Calculated properties

formula; space group; case; theory; result
In4Ga2P5As; Pm; -2% biaxial strain parallel to (100); DFT-PBE; "a 5.961 Å; b 4.042 Å; c 12.17 Å; calculated density 4.693 g cm⁻³; nearest-neighbor distance averaged over all atoms 2.465 Å; minimum first-shell coordination distance d_min of In 2.538 Å"
SiGe; Amm2; +2.4% biaxial strain parallel to (100); DFT-PBE; "a 3.936 Å; b 8.124 Å; c 11.48 Å; calculated density 3.643 g cm⁻³; nearest-neighbor distance averaged over all atoms 2.437 Å; minimum first-shell coordination distance d_min of Si 2.420 Å"
CoNiTe2; P-3m1; +1% uniaxial strain along [0001]; DFT-PBE; "a 3.961 Å; c 5.342 Å; calculated density 8.531 g cm⁻³; nearest-neighbor distance averaged over all atoms 2.632 Å; minimum first-shell coordination distance d_min of Co 2.619 Å; maximum first-shell bond length around cobalt 2.671 Å"
Co2Ni3Si10; R-3m; -1.6% biaxial strain parallel to (0001); DFT-PBEsol; "a 3.713 Å; c 46.92 Å; calculated density 5.110 g cm⁻³; nearest-neighbor distance averaged over all atoms 2.272 Å; minimum first-shell coordination distance d_min of Ni 2.274 Å; maximum first-shell bond length around nickel 2.408 Å"
BaTaO3; Pm-3m; -; DFT-PBEsol; "a 4.073 Å; calculated density 9.003 g cm⁻³; nearest-neighbor distance averaged over all atoms 2.205 Å"
Hf3ZrTi2N6; P-1; +1.6% biaxial strain in the (001) plane; DFT-r2SCAN; "a 3.203 Å; b 5.533 Å; c 8.258 Å; calculated density 9.906 g cm⁻³; nearest-neighbor distance averaged over all atoms 2.212 Å; minimum first-shell coordination distance d_min of N 2.181 Å"
Ga2Al2GeO8; C2/m; +0.5% uniaxial strain along [010]; DFT-PBEsol; "a 11.90 Å; b 2.969 Å; c 9.286 Å; calculated density 4.863 g cm⁻³; nearest-neighbor distance averaged over all atoms 1.847 Å; minimum first-shell coordination distance d_min of Ge 1.845 Å"
MnFeCo2; Imm2; -2.4% biaxial strain parallel to (001); DFT-PBEsol; "a 2.724 Å; b 3.863 Å; c 8.107 Å; calculated density 8.900 g cm⁻³; nearest-neighbor distance averaged over all atoms 2.364 Å; minimum first-shell coordination distance d_min of Fe 2.364 Å"